{"compound": "HfPd2Al", "space_group": "P4/mmm", "method": "PET-OMAD-S (machine-learned potential)", "formation energy [eV atom⁻¹]": -0.78}
{"compound": "KNa2TlBr3Cl", "space_group": "Pm", "method": "SCAN", "remark": "doubtful: it includes the strain energy of another functional's geometry", "formation energy [eV atom⁻¹]": -1.74}
{"compound": "Mg4SiGe3N8", "space_group": "P1", "method": "optB88-vdW", "remark": "doubtful: it includes the strain energy of another functional's geometry", "formation energy [eV atom⁻¹]": -0.88}
{"compound": "Al3Ni2", "space_group": "Immm", "method": "DFT-LDA", "remark": "doubtful: it includes the strain energy of another functional's geometry", "formation energy [eV atom⁻¹]": -0.38, "experiment": "Al3Ni2 (hexagonal, P-3m1): formation enthalpy -282.4 kJ/mol (298 K)"}
{"compound": "Ba2V2Se2OF2", "space_group": "I4/mmm", "method": "r2SCAN meta-GGA", "remark": "not the ground state", "formation energy [eV atom⁻¹]": -2.60}
{"compound": "NaSnN", "space_group": "P6_3mc", "method": "rev-vdW-DF2", "formation energy [eV atom⁻¹]": -0.19}
{"compound": "CdMgSSe", "space_group": "P-4m2", "method": "PET-OMAD-S (machine-learned potential)", "formation energy [eV atom⁻¹]": -0.95}
{"compound": "Mg2GaSi", "space_group": "Amm2", "method": "DFT-LDA", "formation energy [eV atom⁻¹]": -0.14}
{"compound": "HfTiAg2", "space_group": "P4mm", "method": "OFR2", "formation energy [eV atom⁻¹]": -0.08}
{"compound": "Hf2NiAu", "space_group": "P4mm", "method": "HSE06 hybrid DFT", "remark": "doubtful: it includes the strain energy of another functional's geometry", "formation energy [eV atom⁻¹]": -0.40}
{"compound": "HfV4Se10", "space_group": "P-3m1", "method": "HSE06 hybrid DFT", "remark": "doubtful: it includes the strain energy of another functional's geometry", "formation energy [eV atom⁻¹]": -0.96}
{"compound": "ScIrRhSi2", "space_group": "I-4m2", "method": "DFT (PBEsol)", "formation energy [eV atom⁻¹]": -1.05}
{"compound": "ordered Cd0.2Zn0.8Te", "space_group": "I-4m2", "method": "AM05", "remark": "doubtful: it includes the strain energy of another functional's geometry", "formation energy [eV atom⁻¹]": -0.41}
{"compound": "molybdenum trioxide", "space_group": "P-42_1m", "method": "DFT (PBEsol)", "formation energy [eV atom⁻¹]": -1.98, "experiment": "MoO3 (orthorhombic, Pnma): formation enthalpy -1.93 eV/atom (298 K)"}
{"compound": "Cs2MgPbSe4", "space_group": "I-42m", "method": "PBEsol+D3", "formation energy [eV atom⁻¹]": -1.02}
{"compound": "La4AuGa", "space_group": "P4/mmm", "method": "DFT (PBEsol)", "formation energy [eV atom⁻¹]": -0.42}
{"compound": "BaRuF6", "space_group": "R-3m", "method": "SevenNet-l3i5 (machine-learned potential)", "formation energy [eV atom⁻¹]": -2.67}
{"compound": "TiNbAu", "space_group": "P4/nmm", "method": "DFT-LDA", "formation energy [eV atom⁻¹]": -0.33}
{"compound": "HfZrSn2S8", "space_group": "C2/m", "method": "optB86b-vdW", "remark": "doubtful: it includes the strain energy of another functional's geometry", "formation energy [eV atom⁻¹]": -1.09}
{"compound": "CaLiBi", "space_group": "I4/mmm", "method": "optB86b-vdW", "formation energy [eV atom⁻¹]": -0.73}
{"compound": "CsCdBiCl6", "space_group": "P312", "method": "DFT (PBEsol)", "formation energy [eV atom⁻¹]": -1.34}
{"compound": "hafnium diarsenide", "space_group": "P4/nmm", "method": "revTPSS", "remark": "doubtful: it includes the strain energy of another functional's geometry", "formation energy [eV atom⁻¹]": -0.83}
{"compound": "BaCa2Mg", "space_group": "P4/mmm", "method": "r2SCAN meta-GGA", "formation energy [eV atom⁻¹]": 0.00}
{"compound": "NbMo4Pt2Rh", "space_group": "P-4m2", "method": "vdW-DF-cx", "remark": "doubtful: it includes the strain energy of another functional's geometry", "formation energy [eV atom⁻¹]": -0.21}
{"compound": "CaRu2P2", "space_group": "I4/mmm", "method": "DFT-LDA", "remark": "doubtful: it includes the strain energy of another functional's geometry", "formation energy [eV atom⁻¹]": -0.98}
{"compound": "lithium hydrogen selenide", "space_group": "Ama2", "method": "r2SCAN meta-GGA", "formation energy [eV atom⁻¹]": -0.74}
{"compound": "Ta2Nb2Ru", "space_group": "I4/mmm", "method": "DFT (PBEsol)", "formation energy [eV atom⁻¹]": -0.22}
{"compound": "Ta4TiCN4", "space_group": "P3m1", "method": "r2SCAN meta-GGA", "formation energy [eV atom⁻¹]": -1.17}
{"compound": "SnAu2InSb2", "space_group": "P-4m2", "method": "PET-OMat-S (machine-learned potential)", "formation energy [eV atom⁻¹]": -0.10}
{"compound": "TlPS2Se2", "space_group": "P1", "method": "r2SCAN+SOC", "formation energy [eV atom⁻¹]": -0.24}
{"compound": "PbGeTeO6", "space_group": "P312", "method": "DFT-LDA", "remark": "doubtful: it includes the strain energy of another functional's geometry", "formation energy [eV atom⁻¹]": -1.67}
{"compound": "TaPd", "space_group": "P4/nmm", "method": "DFT-LDA", "formation energy [eV atom⁻¹]": -0.38}